| compound | case | theory | mean length of the stretching bonds [Å] |
|---|---|---|---|
| α-cristobalite SiO2(101) surface with 4.9 single silanol groups per nm² | band of the O-H stretch of weakly hydrogen-bonded OH bonded to Si (the higher in wavenumber of 2 such; 2 modes per cell) at the reacting site before the step O-SiMe3* + Al2Me6 → O-Al2Me5* + SiMe4 (earlier: SiMe3(NMe2) binds at O-H and loses NMe2 as HNMe2), cell covering 1.6 square nanometres | DFT (PBEsol) | 0.980 |